compound & symmetry & system & method & average DOS within approximately ±0.4 eV of the Fermi level [states/eV per atom] \\
\hline
RuPt & P4/nmm & Zn substituting for Pt, 1 in 16 & HSE06 & 0.649 \\